Calculations on the (110) intermetallic Pd₈AuIn₂ surface (C2/m) (7.7 Å film) with HISS yield a density of states within about 0.2 eV of the Fermi level of 0.270 states/eV per atom. Calculations on the (110) surface of TiTaNiAu (P4mm) (6.7 Å film) with TASK yield a density of states within about 0.2 eV of the Fermi level of 0.718 states/eV per atom. With DFT (r2SCAN), we obtain for intermetallic ScAu₂Zn (Fm3̄m) a density of states within about 0.2 eV of the Fermi level of 0.466 states/eV per atom and a mean Fermi velocity of 7.712 10⁵ m/s. With DFT-PBEsol, we obtain for the (010) intermetallic Hf₃Ti₂In surface (Cmmm) (13.2 Å film) a density of states within about 0.2 eV of the Fermi level of 1.571 states/eV per atom. Calculations on the (110) B2 GaRh surface (8.5 Å film) with DFT-PBEsol yield a density of states within about 0.2 eV of the Fermi level of 0.437 states/eV per atom. Calculations on the titanium chromium aluminum nitride Ti₄CrAlN₂ (P6̄m2) with DFT (r2SCAN) yield a density of states within about 0.2 eV of the Fermi level of 0.551 states/eV per atom, a spin polarisation near the Fermi level of 14.70 % and a largest spin moment on one atom of 3.120 μB. Calculations on the titanium tin oxide Ti₆Sn₂O (Fm3̄m) with DFT-PBEsol yield a density of states within about 0.2 eV of the Fermi level of 1.237 states/eV per atom. Calculations on intermetallic Ni₃Al (Pmmn) with HSE12s yield a density of states within about 0.2 eV of the Fermi level of 0.499 states/eV per atom. With hybrid DFT (HSE06), we obtain for a (11-20) film of RuAgCu2 (about 8 Å thick) a density of states within about 0.2 eV of the Fermi level of 0.340 states/eV per atom and a spin polarisation near the Fermi level of -16.48 %. With r2SCAN+SOC, we obtain for the (110) surface of TaMo (P4mm) (4.5 Å film) (remark: doubtful) a density of states within about 0.2 eV of the Fermi level of 1.224 states/eV per atom. With DFT (LDA), we obtain for the (100) Cu₂GeSeTe₂ surface (Imm2) (8.5 Å film) (remark: doubtful) a density of states within about 0.2 eV of the Fermi level of 0.369 states/eV per atom. With DFT (r2SCAN), we obtain for SrCa5Zn4 (P4/mmm) a density of states within about 0.2 eV of the Fermi level of 0.779 states/eV per atom. With DFT (r2SCAN), we obtain for the (112̄0) intermetallic Ru₂Ir₂CuAl₃ surface (R3̄m) (8.4 Å film) a density of states within about 0.2 eV of the Fermi level of 0.832 states/eV per atom. Calculations on the vanadium molybdenum antimonide V₃Mo₃Sb₂ (R32) with DFT (r2SCAN) yield a density of states within about 0.2 eV of the Fermi level of 0.636 states/eV per atom. Calculations on a (001) thin film of intermetallic Ti₂Rh₃ (about 8 Å thick) with DFT-PBEsol yield a density of states within about 0.2 eV of the Fermi level of 0.999 states/eV per atom. Calculations on the (100) intermetallic Co₂Zn₂Ga surface (P4/mbm) (11.8 Å film) with DFT (r2SCAN) (remark: doubtful) yield a density of states within about 0.2 eV of the Fermi level of 0.353 states/eV per atom, a spin polarisation near the Fermi level of -4.36 % and a largest spin moment on one atom of 1.825 μB.